## Ge impurity at the Σ5 (310)[001] symmetric tilt grain boundary in face-centered cubic Cu, most stable site, one solute atom per 0.81 nm²
DFT (r2SCAN) results
shortest Ge-Cu distance from the solute: 2.30 Å
Ge solute charge from Bader analysis: -0.05 e
site volume of the Ge solute from Voronoi tessellation: 12.4 Å^3